DFT results

PBE run on WS2, sheet, -2% biaxial strain in its plane finished: calculated band-gap energy = 0.00 eV
PBEsol run on Sn5Ge6Si3 in R3m finished: calculated band-gap energy = 0.00 eV
PBE run on tetragonal ZrHf3O8 in I-42m finished: calculated band-gap energy = 4.43 eV
rev-vdW-DF2 run on trigonal GeBi2In2Te7 in P-3m1 finished: calculated band-gap energy = 0.00 eV
HSE06 run on orthorhombic SiGe in Pmma finished: calculated band-gap energy = 0.93 eV [expt.: Si0.5Ge0.5 (alloy, amorphous): optical gap 1.45 eV (film, hydrogenated a-Si,Ge:H, about 50 at.% Ge, glow discharge, Tauc plot)]
optB88-vdW run on monoclinic BiGaTe4 in P2/m finished: calculated band-gap energy = 0.00 eV
AM05 run on InB2AlP4 in Amm2, -1% uniaxial strain along [001] finished: calculated band-gap energy = 0.31 eV
WC run on trigonal Sn3HfSe8 in P-3m1 finished: calculated band-gap energy = 0.00 eV
LDA run on orthorhombic VTiMoNbSi4 in Pmm2, (010) in-plane biaxial strain of -2.4% finished: calculated band-gap energy = 0.00 eV
AM05 run on orthorhombic HfZrSr2O6 in Amm2, 4 GPa finished: calculated band-gap energy = 3.50 eV
r2SCANh run on monoclinic VTaO5 in P21/m, 5 GPa finished: calculated band-gap energy = 2.66 eV
TASK run on monoclinic Ga4N3F3 in C2 finished: calculated band-gap energy = 2.33 eV